With HSE06, we obtain for Sr2AlNbO6 [Fm-3m] a computed direct gap E_g^dir of 4.52 eV.